Formula & Case & Functional & Remark & E$_{vac}$ − E$_{VBM}$ [eV] \\
\hline
SnGeSeTe & 2D sheet, uniaxially strained in-plane by -1.6%, normal to a shortest lattice vector & rSCAN & doubtful & 4.00 \\
CdCl$_{2}$ & 2D sheet & SCAN & - & 8.38 \\